Simulation summary

| formula | space group | method | isotropic shear modulus [GPa] | isotropic Young's modulus [GPa] | isotropic Poisson's ratio | elastic constant C11 [GPa] | elastic constant C12 [GPa] | elastic constant C13 [GPa] |
|---|---|---|---|---|---|---|---|---|
| lithium gadolinium fluoride | I41/a | optB86b-vdW | 30.3 | 80.8 | 0.333 | 113 | 54.3 | 61.4 |